{"formula": "monoclinic tantalum fluoride (TaF₅)", "sg": "Cc", "xc": "r²SCAN+rVV10", "nearest-neighbour Ta–F distance [Å]": 1.86}
{"formula": "Ba2P2Se6", "sg": "P21/c", "xc": "r²SCAN+rVV10", "splitting of the top two valence bands [eV]": 0.00}
{"formula": "Ba2PdZn4Si3", "sg": "P-4m2", "xc": "r²SCAN", "occupation n_5p per Ba atom": 6.0, "barycentre of the filled part of the Ba 5p band referenced to the Fermi energy [eV]": -13.34, "occupation n_4d per Pd atom": 9.6, "barycentre of the filled part of the Pd 4d band referenced to the Fermi energy [eV]": -2.86, "occupation n_3d per Zn atom": 10, "barycentre of the filled part of the Zn 3d band referenced to the Fermi energy [eV]": -7.45}
{"formula": "GdPtAl", "sg": "Pnma", "xc": "r²SCAN", "nearest-neighbour Pt–Al distance [Å]": 2.60, "nearest-neighbour Gd–Pt distance [Å]": 2.87}
{"formula": "orthorhombic Cs1 O3 P1", "sg": "Pnma", "xc": "HSE", "calculated VBM–CBM gap [eV]": 6.65}
{"formula": "hexagonal tantalum indium carbide (Ta₄InC₃)", "sg": "P6₃/mmc", "xc": "r²SCAN", "mean atomic volume [Å3/atom]": 13.3}
{"formula": "hexagonal palladium aluminum phosphide (Pd₆Al₂P)", "sg": "P6̄2m", "xc": "r²SCAN", "color coordinate L*": 82, "colour parameter a*": -7, "b* (CIELAB color)": 6, "CIELAB chroma C*": 9}
{"formula": "orthorhombic Ge2 Ni4 Si2 Y3", "sg": "Immm", "xc": "r²SCAN", "⟨V_Bader⟩(Y) [Å^3]": 14.3, "⟨V_Bader⟩(Ni) [Å^3]": 14.4, "⟨V_Bader⟩(Ge) [Å^3]": 22.8, "⟨V_Bader⟩(Si) [Å^3]": 16.3}
{"formula": "tetragonal Br1 I1 In1 Rb1", "sg": "P4/mmm", "xc": "r²SCAN+rVV10 shifted to the HSE06 gap", "long-wavelength refractive index": 2.07, "electronic part of the relative permittivity (εel)": 4.28, "refractive index n (λ = 589 nm)": 2.25, "static electronic birefringence": 0.207, "optical anisotropy Δn (589 nm)": 0.283, "direct absorption onset at α = 1 μm⁻¹ [eV]": 2.37}
{"formula": "tetragonal sodium actinium sulfide (NaAc₅S₈)", "sg": "I4̄", "xc": "r²SCAN+rVV10", "occupation n_6d per Ac atom": 1.8, "occupation n_5f per Ac atom": 0.5, "normalized first moment of the occupied Ac 5f projected density of states about the VBM [eV]": -2.53, "occupation n_3p per S atom": 4.6, "normalized first moment of the occupied S 3p projected density of states about the VBM [eV]": -1.55}
{"formula": "tetragonal CH₃CeO₇S", "sg": "P4₁", "xc": "r²SCAN+U", "principal EFG component Vzz at the C site [×10²¹ V/m²]": 4.44, "C-site field-gradient asymmetry parameter": 0.55, "principal EFG component Vzz at the S site [×10²¹ V/m²]": 0.77, "S-site field-gradient asymmetry parameter": 0.72, "S quadrupolar coupling magnitude [MHz]": 1.30, "frequency of the uppermost S NQR line [MHz]": 0.703}
{"formula": "tetragonal praseodymium ruthenium boride (PrRu₄B₄)", "sg": "I4₁/acd", "xc": "r²SCAN", "Fermi-level density of states [per eV per atom]": 0.76}